DFT-r2SCAN gives LaTiTa3O11 (C2) an electrons per atom (filled shells, Ta 5d) of 2.3, a band centre from the valence band top (filled shells, Ta 5d) of -3.85 eV, an electrons per atom (filled shells, O 2p) of 4.9 and a band centre from the valence band top (filled shells, O 2p) of -2.44 eV. DFT-r2SCAN gives NaCd2OsO6 (P21/c) an electrons per atom (filled shells, Cd 4d) of 9.9, a band centre from the valence band top (filled shells, Cd 4d) of -7.58 eV, an electrons per atom (filled shells, Os 5d) of 4.8, a band centre from the valence band top (filled shells, Os 5d) of -6.04 eV, an electrons per atom (filled shells, O 2p) of 5.0 and a band centre from the valence band top (filled shells, O 2p) of -3.44 eV. r2SCAN+rVV10 predicts that ScPuBr4 (P-1) has an electrons per atom (filled shells, Br 4p) of 5.3 and a band centre from the valence band top (filled shells, Br 4p) of -5.15 eV. DFT-r2SCAN gives tetragonal Zn$_{4}$AgCa$_{2}$Si$_{3}$ (P$\bar{4}$m2) an electrons per atom (filled shells, Ag 4d) of 9.8, a band centre from the Fermi level (filled shells, Ag 4d) of -5.30 eV, an electrons per atom (filled shells, Zn 3d) of 10, a band centre from the Fermi level (filled shells, Zn 3d) of -7.81 eV, an electrons per atom (filled shells, Si 3p) of 4.0 and a band centre from the Fermi level (filled shells, Si 3p) of -3.00 eV. r2SCAN+rVV10 predicts that monoclinic C$_{15}$H$_{18}$ClNO (P2$_{1}$) has an electrons per atom (filled shells, N 2p) of 3.4, a band centre from the valence band top (filled shells, N 2p) of -4.99 eV, an electrons per atom (filled shells, Cl 3p) of 5.1 and a band centre from the valence band top (filled shells, Cl 3p) of -2.60 eV. DFT-r2SCAN gives tetragonal CoMnVTi (P4mm) an electrons per atom (filled shells, Ti 3d) of 3.0, a band centre from the Fermi level (filled shells, Ti 3d) of -2.19 eV, an electrons per atom (filled shells, V 3d) of 3.9, a band centre from the Fermi level (filled shells, V 3d) of -2.25 eV, an electrons per atom (filled shells, Mn 3d) of 6.0 and a band centre from the Fermi level (filled shells, Mn 3d) of -1.89 eV. DFT-r2SCAN gives Mg14NbSb (P-6m2) an electrons per atom (filled shells, Nb 4d) of 5.3, a band centre from the Fermi level (filled shells, Nb 4d) of -1.20 eV, an electrons per atom (filled shells, Sb 5s) of 1.9, a band centre from the Fermi level (filled shells, Sb 5s) of -9.81 eV, an electrons per atom (filled shells, Sb 5p) of 4.8 and a band centre from the Fermi level (filled shells, Sb 5p) of -3.43 eV. r2SCAN+rVV10 gives orthorhombic AgRbSe$_{4}$ (P2$_{1}$2$_{1}$2$_{1}$) an electrons per atom (filled shells, Rb 4p) of 6.0, a band centre from the valence band top (filled shells, Rb 4p) of -10.84 eV, an electrons per atom (filled shells, Ag 4d) of 9.8, a band centre from the valence band top (filled shells, Ag 4d) of -3.50 eV, an electrons per atom (filled shells, Se 4p) of 4.4 and a band centre from the valence band top (filled shells, Se 4p) of -2.88 eV. DFT-r2SCAN gives YMgO(BO3) (Pnma) an electrons per atom (filled shells, Y 4d) of 1.2, a band centre from the valence band top (filled shells, Y 4d) of -2.42 eV, an electrons per atom (filled shells, B 2p) of 1.0, a band centre from the valence band top (filled shells, B 2p) of -4.30 eV, an electrons per atom (filled shells, O 2p) of 5.1 and a band centre from the valence band top (filled shells, O 2p) of -2.29 eV. r2SCAN+rVV10 gives monoclinic TiBiO$_{3}$Cl (C2/m) an electrons per atom (filled shells, Bi 6s) of 1.8, a band centre from the valence band top (filled shells, Bi 6s) of -7.96 eV, an electrons per atom (filled shells, Bi 6p) of 1.3, a band centre from the valence band top (filled shells, Bi 6p) of -3.57 eV, an electrons per atom (filled shells, Ti 3d) of 1.9 and a band centre from the valence band top (filled shells, Ti 3d) of -3.40 eV. r2SCAN+rVV10 predicts that C3H3N3O2 (P21/c) has an electrons per atom (filled shells, N 2p) of 3.0 and a band centre from the valence band top (filled shells, N 2p) of -5.27 eV. DFT-r2SCAN predicts that cubic Pd$_{3}$YS$_{4}$ (Pm$\bar{3}$n) has an electrons per atom (filled shells, Y 4d) of 1.7, an electrons per atom (filled shells, Pd 4d) of 9.0, a band centre from the Fermi level (filled shells, Pd 4d) of -3.35 eV, an electrons per atom (filled shells, S 3p) of 4.6 and a band centre from the Fermi level (filled shells, S 3p) of -4.50 eV. r2SCAN+rVV10 predicts that triclinic Lu$_{2}$Te$_{5}$O$_{13}$ (P$\bar{1}$) has an electrons per atom (filled shells, Lu 5d) of 1.2, a band centre from the valence band top (filled shells, Lu 5d) of -3.46 eV, an electrons per atom (filled shells, Lu 4f) of 14, a band centre from the valence band top (filled shells, Lu 4f) of -2.08 eV, an electrons per atom (filled shells, Te 5s) of 1.4 and a band centre from the valence band top (filled shells, Te 5s) of -8.10 eV. DFT-r2SCAN gives tetragonal Rh$_{2}$HoB$_{2}$C (I4/mmm) an electrons per atom (filled shells, Ho 5d) of 1.7, a band centre from the Fermi level (filled shells, Ho 5d) of -3.30 eV, an electrons per atom (filled shells, Rh 4d) of 8.2, a band centre from the Fermi level (filled shells, Rh 4d) of -2.73 eV, an electrons per atom (filled shells, B 2p) of 2.4 and a band centre from the Fermi level (filled shells, B 2p) of -4.62 eV. r2SCAN+U gives orthorhombic K$_{2}$Mn$_{3}$(SO$_{4}$)$_{3}$(OH)$_{2}$·2H$_{2}$O (Cmc2$_{1}$) an electrons per atom (filled shells, K 3p) of 6.0, a band centre from the valence band top (filled shells, K 3p) of -12.68 eV, an electrons per atom (filled shells, Mn 3d) of 5.2, a band centre from the valence band top (filled shells, Mn 3d) of -2.12 eV, an electrons per atom (filled shells, H 1s) of 0.3 and a band centre from the valence band top (filled shells, H 1s) of -7.91 eV. r2SCAN+rVV10 gives rhombohedral ordered HgTe$_{0.8}$S$_{0.2}$ (R3m) an electrons per atom (filled shells, S 3p) of 5.0 and a band centre from the Fermi level (filled shells, S 3p) of -3.04 eV. DFT-r2SCAN gives tetragonal Ga$_{4}$ZnTi$_{5}$ (P4/mmm) an electrons per atom (filled shells, Ga 4p) of 2.4 and a band centre from the Fermi level (filled shells, Ga 4p) of -3.30 eV. DFT-r2SCAN gives orthorhombic AlAu$_{2}$Ag$_{2}$ (Cmc2$_{1}$) an electrons per atom (filled shells, Ag 4d) of 9.8, a band centre from the Fermi level (filled shells, Ag 4d) of -4.92 eV, an electrons per atom (filled shells, Au 5d) of 9.7, a band centre from the Fermi level (filled shells, Au 5d) of -4.90 eV, an electrons per atom (filled shells, Al 3p) of 2.5 and a band centre from the Fermi level (filled shells, Al 3p) of -4.05 eV. DFT-r2SCAN gives tetragonal PtRhLaAs$_{2}$ (P4/nmm) an electrons per atom (filled shells, La 5d) of 2.1, a band centre from the Fermi level (filled shells, La 5d) of -2.92 eV, an electrons per atom (filled shells, La 4f) of 0.2, a band centre from the Fermi level (filled shells, La 4f) of -2.01 eV, an electrons per atom (filled shells, Pt 5d) of 8.8 and a band centre from the Fermi level (filled shells, Pt 5d) of -4.24 eV. DFT-r2SCAN predicts that cubic PdRuScY (F$\bar{4}$3m) has an electrons per atom (filled shells, Y 4d) of 2.1, a band centre from the Fermi level (filled shells, Y 4d) of -2.43 eV, an electrons per atom (filled shells, Sc 3d) of 1.7, a band centre from the Fermi level (filled shells, Sc 3d) of -2.04 eV, an electrons per atom (filled shells, Ru 4d) of 7.6 and a band centre from the Fermi level (filled shells, Ru 4d) of -1.73 eV. r2SCAN+rVV10 gives Y3MgIn3Te8 (R-3m) an electrons per atom (filled shells, Y 4d) of 1.9, an electrons per atom (filled shells, In 5s) of 1.6, a band centre from the Fermi level (filled shells, In 5s) of -3.77 eV, an electrons per atom (filled shells, In 5p) of 1.4, an electrons per atom (filled shells, Te 5s) of 1.7 and a band centre from the Fermi level (filled shells, Te 5s) of -10.89 eV. r2SCAN+rVV10 gives triclinic C$_{12}$H$_{17}$NO$_{3}$ (P$\bar{1}$) an electrons per atom (filled shells, N 2p) of 3.2 and a band centre from the valence band top (filled shells, N 2p) of -4.59 eV. r2SCAN+rVV10 gives monoclinic ThSrNa$_{2}$S$_{4}$ (P2/m) an electrons per atom (filled shells, Th 6d) of 2.3, an electrons per atom (filled shells, Th 5f) of 0.7, a band centre from the valence band top (filled shells, Th 5f) of -0.92 eV, an electrons per atom (filled shells, S 3p) of 5.0 and a band centre from the valence band top (filled shells, S 3p) of -1.26 eV. DFT-r2SCAN gives monoclinic NiCo$_{2}$La$_{2}$ (C2/m) an electrons per atom (filled shells, La 5d) of 2.5, a band centre from the Fermi level (filled shells, La 5d) of -2.17 eV, an electrons per atom (filled shells, La 4f) of 0.2, a band centre from the Fermi level (filled shells, La 4f) of -1.58 eV, an electrons per atom (filled shells, Ni 3d) of 8.8 and a band centre from the Fermi level (filled shells, Ni 3d) of -2.08 eV. r2SCAN+rVV10 gives monoclinic Au$_{2}$La$_{6}$ON (P2$_{1}$/c) an electrons per atom (filled shells, La 5d) of 2.0, a band centre from the Fermi level (filled shells, La 5d) of -1.96 eV, an electrons per atom (filled shells, La 4f) of 0.2, a band centre from the Fermi level (filled shells, La 4f) of -2.39 eV, an electrons per atom (filled shells, Au 5d) of 9.4 and a band centre from the Fermi level (filled shells, Au 5d) of -4.99 eV. DFT-r2SCAN gives tetragonal Al$_{2}$BaGe$_{2}$ (I4/mmm) an electrons per atom (filled shells, Ba 5p) of 6.0, a band centre from the Fermi level (filled shells, Ba 5p) of -14.16 eV, an electrons per atom (filled shells, Al 3p) of 1.9, a band centre from the Fermi level (filled shells, Al 3p) of -4.90 eV, an electrons per atom (filled shells, Ge 4s) of 1.4 and a band centre from the Fermi level (filled shells, Ge 4s) of -8.06 eV. r2SCAN+rVV10 predicts that triclinic K$_{3}$Os(SO$_{2}$)(CN)$_{4}$·H$_{2}$O (P$\bar{1}$) has an electrons per atom (filled shells, O 2p) of 4.9, a band centre from the valence band top (filled shells, O 2p) of -3.86 eV, an electrons per atom (filled shells, N 2p) of 3.7, a band centre from the valence band top (filled shells, N 2p) of -3.24 eV, an electrons per atom (filled shells, H 1s) of 0.4 and a band centre from the valence band top (filled shells, H 1s) of -7.64 eV. r2SCAN+U+rVV10 predicts that tetragonal NiFr$_{2}$Cl$_{4}$ (I4/mmm) has an electrons per atom (filled shells, Ni 3d) of 8.3, a band centre from the valence band top (filled shells, Ni 3d) of -2.90 eV, an electrons per atom (filled shells, Cl 3p) of 5.7 and a band centre from the valence band top (filled shells, Cl 3p) of -1.10 eV. DFT-r2SCAN gives rhombohedral BiBa$_{2}$SbO$_{6}$ an electrons per atom (filled shells, Ba 5p) of 5.9, a band centre from the valence band top (filled shells, Ba 5p) of -11.68 eV, an electrons per atom (filled shells, Bi 6s) of 1.7, a band centre from the valence band top (filled shells, Bi 6s) of -8.14 eV, an electrons per atom (filled shells, Bi 6p) of 1.3 and a band centre from the valence band top (filled shells, Bi 6p) of -4.70 eV. DFT-r2SCAN predicts that orthorhombic ScPbLiO$_{4}$ (Imma) has an electrons per atom (filled shells, Pb 6s) of 0.9, a band centre from the valence band top (filled shells, Pb 6s) of -6.53 eV, an electrons per atom (filled shells, Pb 6p) of 0.9, a band centre from the valence band top (filled shells, Pb 6p) of -2.99 eV, an electrons per atom (filled shells, Sc 3d) of 1.1 and a band centre from the valence band top (filled shells, Sc 3d) of -2.08 eV. DFT-r2SCAN gives MnNiCuAl (F-43m) an electrons per atom (filled shells, Al 3p) of 2.9 and a band centre from the Fermi level (filled shells, Al 3p) of -3.79 eV. DFT-r2SCAN gives orthorhombic MgBa$_{4}$Si$_{2}$N$_{6}$ (Fddd) an electrons per atom (filled shells, Ba 5p) of 5.9, a band centre from the valence band top (filled shells, Ba 5p) of -12.30 eV, an electrons per atom (filled shells, Si 3p) of 1.2, a band centre from the valence band top (filled shells, Si 3p) of -3.61 eV, an electrons per atom (filled shells, N 2p) of 4.7 and a band centre from the valence band top (filled shells, N 2p) of -1.93 eV.